ordered Zr0.25Ti0.75Si2 (Amm2, orthorhombic) / r2SCAN / lattice constant a 7.177 Å / lattice constant b 3.574 Å / lattice constant c 13.89 Å
tungsten titanium carbide WTiC2 (P-6m2, hexagonal), (11-20) face, 7.2 Å film / PBEsol (remark: doubtful: the k-mesh, or the interpolation on it, may be too coarse) / density of states within about 0.2 eV of the Fermi level 0.522 states/eV per atom
elemental tantalum (Im-3m, cubic), substitutional Hf impurity, 6.25% Hf / WC / density of states within about 0.4 eV of the Fermi level 1.310 states/eV per atom
Pb3Sn2SeTe4(100) (I4mm, tetragonal), 4.5 Å film / PET-OMAD-S (machine-learned potential) / surface energy 0.24 J/m²